First-principles data

[PET-MAD-S 1.6 (machine-learned potential)] WB [C2/c], Cl substituting for B, 1 in 14: substitution energy = 6.7 eV
[r2SCAN meta-GGA] černýite (copper cadmium tin sulfide), Pt incorporated on the Cd sublattice, 1 out of 4: substitution energy = 2.1 eV
[HSE06 hybrid DFT] hexagonal Laves phase Be₂W, Cr incorporated on the W sublattice, 1 out of 12 (remark: doubtful: it includes the strain energy of another functional's geometry): substitution energy = 1.5 eV
[HSE06 hybrid DFT] monoclinic Ca₃Pt₂Rh₂Ge₄ [C2/m], Sn incorporated on the Ge sublattice (3-fold site), 1 out of 12: substitution energy = 0.4 eV